Calculated properties

rev-vdW-DF2 predicts that the band of the Ge-H stretch of GeH bonded to B and two Ge (one mode per cell) at the reacting site after the step BH3(g) → BH2* + H* (at the two atoms of one dimer (bare Ge and bare Ge)) on clean Ge(001)-2×1 (2.6 nm² cell) (remark: other bonds also changed, which the equation doesn't show; the product may have lower forms) has a harmonic wavenumber of 1886 cm-1.